compound  space group  system  method  remark  result
Ni2Zn3Sn2  P63/mmc  neutral Ni vacancy (8-fold site), 42-atom cell  r²SCAN  -  DOS within ~0.4 eV of E_F 0.288 states/eV per atom
SrPtZn  P-6m2  (11-20) surface, 4.3 Å film  PBEsol  -  vacuum work function 2.98 eV
V5RuFe4  P4/mmm  -  r²SCAN  doubtful  transverse acoustic velocity v_T in polycrystalline form 3.601 km/s; elastic Debye temperature θ_D 507.1 K
TiO  P-62m  Ir substituting for Ti (6-fold site), 1 in 18  HSE06  -  DOS within ~0.4 eV of E_F 0.117 states/eV per atom